Computed values

r²SCAN shifted to the HSE06 gap predicts that CsRuInH₆ (P312) has a refractive index for 589 nm light polarised normal to the c axis of 2.20 and a refractive index along the c axis at 589 nm of 1.96.

r²SCAN shifted to the HSE06 gap predicts that Bi₁₄O₂₀(SO₄) (Cm) has a 589 nm index of refraction with vibration direction nearly normal to (001) of 2.31, a refractive index for 589 nm light polarised at an angle of 3° to the a-axis of 2.31 and a refractive index along the b axis at 589 nm of 2.33.

r²SCAN shifted to the HSE06 gap gives Ba2IrO4 (P21/c) a refractive index at 589 nm in a direction 4° from the b axis of 2.17, a 589 nm index of refraction with vibration direction nearly normal to (001) of 2.22 and a refractive index for 589 nm light polarised at an angle of 3° to the a-axis of 2.41.

r²SCAN shifted to the HSE06 gap gives RbCu₂H₃ (Cmcm) an a-axis refractive index at 589 nm of 2.25, a refractive index along the b axis at 589 nm of 1.96 and a refractive index along the c axis at 589 nm of 2.59.

r²SCAN shifted to the HSE06 gap gives NaYCdF₆ (P3) a refractive index for 589 nm light polarised normal to the c axis of 1.54 and a refractive index along the c axis at 589 nm of 1.56.

r²SCAN shifted to the HSE06 gap predicts that SrBeNpN₃ (P2₁/m) has an index of refraction at 589 nm for light polarized 32° from the c-axis of 2.26, a refractive index for 589 nm light polarised at an angle of 47° to the a-axis of 2.73 and a refractive index along the b axis at 589 nm of 2.85.

r²SCAN+rVV10 shifted to the HSE06 gap gives KLiRuBr₆ (P312) a refractive index for 589 nm light polarised normal to the c axis of 2.41 and a refractive index along the c axis at 589 nm of 2.06.

r²SCAN shifted to the HSE06 gap gives PdZrF₆ (R3̄) a refractive index for 589 nm light polarised normal to the c axis of 1.57 and a refractive index along the c axis at 589 nm of 1.58.